Computed values

Q: What does r2SCAN+rVV10 give for the band of the bend of HfH bonded to four O (one mode per cell) at the reacting site after the step O-Hf(OMe)3* → O-HfH(OMe)2* + H2C=O (earlier: Hf(OMe)4 monomer binds at O-H and loses OMe as MeOH) on hydroxylated (101) face of α-cristobalite SiO2 with 4.9 OH nm⁻² present as single silanols (slab model with a cell area of 1.6 nm²) (remark: not checked against measurements; the product may have lower forms)?
A: The absolute IR intensity A per cell (E-field perpendicular to the surface) is 0.2 km/mol.